Simulation summary

| formula | space group | theory | formation energy [eV/atom] |
|---|---|---|---|
| B4 Ba2 Rh5 | Fmmm | r²SCAN | -0.54 |
| Au3InPb | P-3m1 | r²SCAN+rVV10 | -0.10 |
| Al1 F6 Y1 | R-3m | r²SCAN | -4.02 |
| Mo1 O8 V2 | Pc | r²SCAN+rVV10 | -2.30 |
| Cs2 Nb1 O6 V1 | P2_1/m | r²SCAN+rVV10 | -2.62 |
| Fe1 Na3 O4 | I-42m | r²SCAN+U | -1.45 |
| Br2 P1 Y2 | R-3m | vdW-DF3-opt2 | -1.86 |
| kotoite-type Mg3(BO3)2 | - | r²SCAN | -2.88 |